Calculated properties

[DFT (PBE)] GaAl3N4 [Pm], Pm order with 42% unlike pairs (remark: doubtful: it includes the strain energy of another functional's geometry): ΔE relative to the Pm ordered structure (33% unlike pairs) = 0.146 meV/atom
[revPBE] Sc5Al3N8 [P2/m], Pm order with 54% unlike pairs (remark: doubtful: it includes the strain energy of another functional's geometry): ΔE relative to the Pm ordered structure (33% unlike pairs) = 49.60 meV/atom
[PET-OMat-S (machine-learned potential)] ordered Cd0.625Hg0.375Te [Pm], ordering with Pm symmetry, 50% of pairs unlike: ΔE relative to the Pm ordered structure (33% unlike pairs) = 0.875 meV/atom